Simulation summary

1. a-In–Ga–Zn–O with cation ratio In:Ga:Zn = 1:4:1, O atom (neighbours Ga at 1.80 Å (which has 4 O), Ga at 1.85 Å (4 O), In at 2.31 Å (6 O)), defect-free quenched configuration #6: r2SCAN ΔSCF (remark: not checked against measurements; a learned potential made the glass) E_B(O 1s) − ⟨E_B(O 1s, defect-free film)⟩ -0.09 eV
2. clean Ir(111) surface, C atom (bonded to H and 2 C) of intact adsorbed HfCp(NMe2)3, surface coverage 0.98 nm⁻²: RPBE ΔSCF on r2SCAN+rVV10 geometries (remark: not checked against measurements; partly dissociated, with a bond stretched by over 18%) core-level C 1s binding-energy shift (relative to C bonded to H, 2 C and Hf in gaseous HfCp(NMe2)3, after adding the adsorbate-free surface's work function) -0.70 eV
3. F elimination from adsorbed IrF₆ to adsorbed IrF₅ on Si-terminated IrSi(011) (lattice axes b < a < c) carrying 7.6 I/nm², slab area 1.57 × 10⁻¹⁴ cm² per cell: rev-vdW-DF2 (remark: this method missed its lab check on clean surfaces' barriers; the layer rearranges into a higher form than its reference, and a lower one may exist) activation barrier relative to the adsorbed reactant 0.21 eV
4. Re [P63/mmc], Nb migration by the vacancy mechanism, on Re's site, paired with a vacancy of Re: RPBE on r2SCAN geometries (remark: the same calculation in r2SCAN missed its lab check on differences between solutes) Q with thermal equilibrium vacancies 4.41 eV, diffusion activation energy at constant vacancy concentration 1.28 eV
5. O lattice diffusion in bcc Mo: DFT-r2SCAN (remark: this method missed its lab check; the path in the bulk is nearly flat, and its top is unsure) E_m of interstitial O 0.02 eV
6. SiCl₄ adsorbate on Si-terminated Mo₃Si(110) bearing 11.8 N atoms nm⁻², slab area 1.35 × 10⁻¹⁴ cm² per cell: r2SCAN+rVV10//rev-vdW-DF2 (remark: the same calculation in rev-vdW-DF2 missed its lab check on clean surfaces; the surface itself rearranges; the layer rearranges into a lower form than its reference; may include a further rebuilding of the surface) adsorption energy ΔE_ads (exothermic negative) -0.57 eV, change in adsorption energy relative to the clean surface (positive = weaker binding) -0.09 eV
7. Si–O bond cleavage in SiF₃-OSi(OH)₃ (a cluster model of SiO₂) by H₂O₂ in aqueous solution with the reagent's O–O bond left intact, 3 extra explicit H2O, [etchant] = 1 M, associative pathway: ωB97M-V/SMD//B3LYP-D4 (remark: this method missed its lab check) ΔE_elec of the reactant complex vs. separated reactants -50.4 kJ/mol, electronic energy of the first transition state (Si–O bond formation with hydrogen transfer) with respect to the isolated reactants -39.1 kJ/mol, electronic energy of intermediate 1 (adduct) referenced to the infinitely separated reactants -48.5 kJ/mol, electronic energy change from the separated reactants to the second transition state, in which a new Si–O bond is formed -17.2 kJ/mol, electronic energy of the adduct intermediate IM2 with respect to the separated reactants -34.4 kJ/mol, E_elec(TS3, H transfer) − ΣE_elec(isolated reactants) -19.1 kJ/mol
8. non-crystalline In-Zn oxide of metal composition In:Zn = 5:1, O atom (bonded to 3 In and 1 Zn; 2.40 Å from the defect) at interstitial H (charge -1; as H on metal; nearest metals In at 1.9 Å, In at 1.9 Å, In at 2.3 Å, In at 3.0 Å and Zn at 3.6 Å): LAK on r2SCAN geometries (remark: such values missed their lab check; a learned potential made the glass; usually not the lowest form at this charge) electric quadrupole coupling constant C_Q of the O-17 nucleus -2.12 MHz